YCoO3 (space group #167) was studied in TPSS (remark: doubtful), where its hole effective mass (harmonic mean over directions) equals 2.600 m_e. ZnSiN2 (space group #14) (biaxially strained by -1% in the (001) plane) was studied in PBE+U (remark: doubtful), where its hole effective mass (harmonic mean over directions) equals 1.141 m_e.